| formula | space group | theory | result |
|---|---|---|---|
| Ca4MgAl10C10 | P-3m1 | DFT-r2SCAN | calculated density 3.02 g/cm3; formation energy ΔE$_{cp}$ relative to the most competing phases 3 meV atom⁻¹; cohesive energy E$_{c}$ 5.20 eV per atom |
| InAl$_{3}$Bi$_{3}$As | R3m | r2SCAN, with independent particles | k$_{film}$(365 nm) 2.37; Re(ñ) of the film at 365 nm 4.23 |
| SrBi$_{4}$Ta$_{2}$O$_{11}$Te | Pmc2$_{1}$ | DFT-r2SCAN | calculated density 8.91 g/cm3; formation energy ΔE$_{cp}$ relative to the most competing phases 5 meV atom⁻¹; cohesive energy E$_{c}$ 5.34 eV per atom |
| MgInSe$_{2}$ | P4/mmm | r2SCAN with the coupling to phonons | γ (r2SCAN) 3.57 mJ/(mol K²) |